Calculated properties

crystal  symmetry  theory  remark  result
cesium thallium titanium bromide (Cs2TlTiBr6)  P-1  r²SCAN+U+rVV10  -  electron mass (at 6° from a) 2.0 m_e; electron mass (at 4° from [1−1−1]) 3.6 m_e; electron mass (at 6° from [01−1]) 14 m_e
calcium iridium silicide (Ca2Ir2Si)  C2/c  DFT-r2SCAN  -  nearest neighbours (Ir–Si) 2.39 Å; nearest neighbours (Ca–Ir) 2.99 Å
yttrium manganese bromide (Y7MnBr12)  R-3  r²SCAN+rVV10  -  energy of formation -1.73 eV per atom
intermetallic RhPd8Zn2  C2/m  DFT-r2SCAN  -  plasma frequency 3.61 eV; rms Fermi velocity 2.68 ×10⁵ m/s; resistivity times mean free path 12.9 ×10⁻¹⁶ Ω m²; lowest plasma frequency 2.93 eV; highest plasma frequency 3.96 eV; resistivity times mean free path along best axis 11.6 ×10⁻¹⁶ Ω m²
intermetallic Hf4RhZn  P4/mmm  DFT-r2SCAN  -  reflectance (450 nm) 54 %; reflectance (550 nm) 54 %; reflectance (633 nm) 50 %; reflectance (650 nm) 49 %
barium neodymium bismuth oxide (Ba2NdBiO6)  C2/m  DFT-HSE06  4f levels left out  calculated band gap 3.52 eV
hexagonal close-packed technetium  -  DFT-r2SCAN  -  elastic constant (C11) 507 GPa; elastic constant (C12) 254 GPa; elastic constant (C13) 193 GPa; elastic constant (C33) 575 GPa; elastic constant (C44) 113 GPa
ZrCu3Zn2  P63/mmc  DFT-r2SCAN  -  unscreened plasma energy of free electrons 4.15 eV; least unscreened plasma energy over polarisations 3.81 eV; lowest plasmon 14.03 eV; plasmonic quality −ε1/ε2 at 633 nm 0.52; sunlight absorbed by an opaque piece 38 %; daylight through a 10 nm film 33 %
C16H12O5Zn  P2/c  r²SCAN+rVV10  -  electron mass (along b) 2.2 m_e; electron mass (at 15° from the normal to the ab plane) 5.0 m_e; electron mass (at 15° from a) 7.7 m_e
Ti4NbPt5  P4/mmm  DFT-r2SCAN  -  colour CIELAB (L*) 80; colour CIELAB (a*) 0.00; colour CIELAB (b*) 7; colour CIELAB (C*) 7
LaVO2(IO3)4·H2O  P21  r²SCAN shifted to the HSE06 gap  -  refractive index at long wavelengths 1.99; electronic permittivity 3.97; refractive index at 589 nm 2.05; birefringence at long wavelengths 0.078; birefringence at 589 nm 0.090; Abbe number 27
Ag3TeF8  C222  DFT-r2SCAN  -  calculated whole band gap of the insulating spin 3.23 eV
intermetallic BaPd2Zn  Pmmn  DFT-r2SCAN  -  absorption of a small sphere in water (400 to 700 nm) 24 μm²/μm³; absorption of a small sphere in water (700 to 1350 nm) 6.3 μm²/μm³
Ho2Ru3Ge5  Ibam  DFT-r2SCAN  -  electrons per atom (filled shells, Ho 5d) 2.1; band centre from the Fermi level (filled shells, Ho 5d) -2.99 eV; electrons per atom (filled shells, Ru 4d) 7.5; band centre from the Fermi level (filled shells, Ru 4d) -2.64 eV; electrons per atom (filled shells, Ge 4s) 1.3; band centre from the Fermi level (filled shells, Ge 4s) -9.28 eV
strontium calcium selenide (Sr3CaSe4)  P4/mmm  r²SCAN+rVV10  -  electron mass (in the ab plane) 0.39 m_e; electron mass (along c) 0.42 m_e
palladium hafnium germanide (Pd2HfGe)  Cmcm  DFT-r2SCAN  -  mean Bader basin volume (Pd) 18.5 Å³; mean Bader basin volume (Hf) 13.9 Å³; mean Bader basin volume (Ge) 15.1 Å³
Sn6SbTe3S2  C2/m  r²SCAN+rVV10  -  plasma frequency 3.31 eV; rms Fermi velocity 6.11 ×10⁵ m/s; resistivity times mean free path 30.0 ×10⁻¹⁶ Ω m²; lowest plasma frequency 3.12 eV; highest plasma frequency 3.65 eV; resistivity times mean free path along best axis 26.4 ×10⁻¹⁶ Ω m²
K2CrHf2Se6  C2/m  r²SCAN+rVV10  -  mean Bader charge (K) 0.81 e; mean Bader charge (Cr) 1.17 e; mean Bader charge (Hf) 2.11 e; mean Bader charge (Se) -1.17 e
LiAgBr2  P-4m2  DFT-HSE06  -  calculated band gap 3.68 eV
gold chromium telluride (AuCrTe2)  R-3m  r²SCAN+rVV10  -  calculated band gap 0.05 eV
lithium copper protactinium telluride (LiCuPaTe3)  Cmcm  r²SCAN+rVV10  -  electron mass within layers 4.8 m_e; electron density of states mass 8.0 m_e; effective density of conduction states at 300 K 5.7e+20 per cm³; distance to the next conduction band of its spin 0.00 eV; hole mass 0.78 m_e; hole mass within layers 0.57 m_e
YPTeS3  P-1  r²SCAN+rVV10 shifted to the HSE06 gap  -  calculated onset above band gap 0.14 eV; onset of direct absorption at 10 per μm 2.78 eV; direct absorption at 589 nm 3.2 per μm; efficiency of an ideal solar cell 0.5 μm thick by direct absorption 24.5 %
copper nickel sulfide (CuNi4S8)  F-43m  DFT-HSE06  -  calculated gap of one spin 1.09 eV
mercury vanadium fluoride (Hg2VF8)  C2/m  r²SCAN+U  -  volume 13.6 Å³ per atom
intermetallic TiRuPtZn  F-43m  DFT-r2SCAN  -  states at Fermi level with spin-orbit coupling 0.09 per eV per atom; cohesive energy with spin-orbit coupling 5.08 eV/atom
Al2MoO4(SeO3)2  Pnma  r²SCAN shifted to the HSE06 gap  -  refractive index at long wavelengths 1.92; electronic permittivity 3.67; refractive index at 589 nm 1.95; birefringence at long wavelengths 0.159; birefringence at 589 nm 0.173; Abbe number 33
intermetallic Zr2RhGa2  P4/mbm  DFT-r2SCAN  -  mean interband ε2 from 800 to 2500 nm 28
intermetallic SrPt2AlSn  P4/nmm  DFT-r2SCAN  -  field gradient Vzz (Sr) 0.80 ×10²¹ V/m²; field gradient's asymmetry (Sr) 0.00; quadrupole coupling size (Sr) 5.90 MHz; highest NQR line (Sr) 0.983 MHz; field gradient Vzz (Al) -0.06 ×10²¹ V/m²; field gradient's asymmetry (Al) 0.00
FeSb4O12  P1  r²SCAN+U  -  gap slope with pressure -13.9 meV/GPa; calculated gap slope with log volume 1.62 eV; log moment slope with log volume 0.07; hydrostatic bulk modulus 116 GPa
BaCaGeO4  P21/m  DFT-r2SCAN  -  r2SCAN gap without the coupling 4.48 eV
Ca2AuGa4Al3  P-4m2  DFT-r2SCAN  -  plasma frequency 4.69 eV; rms Fermi velocity 8.52 ×10⁵ m/s; resistivity times mean free path 20.2 ×10⁻¹⁶ Ω m²; lowest plasma frequency 2.19 eV; highest plasma frequency 5.53 eV; resistivity times mean free path along best axis 14.7 ×10⁻¹⁶ Ω m²
rubidium lithium neptunium oxide (RbLiNpO3)  Cmcm  DFT-r2SCAN  -  net moment 0.50 μB per atom